When Al(C2H5)2Cl adsorbed on Al-terminated Ni2Al3(10-11) is calculated with detailed balance with unit sticking on RPBE//rev-vdW-DF2 (remark: the same calculation in rev-vdW-DF2 missed its lab check on binding energies), the base-10 logarithm of the desorption rate constant in s⁻¹ at 200 °C is 8.3, the base-10 logarithm of the desorption rate constant in s⁻¹ at 300 °C is 9.8 and the base-10 logarithm of the desorption rate constant in s⁻¹ at 400 °C is 10.9.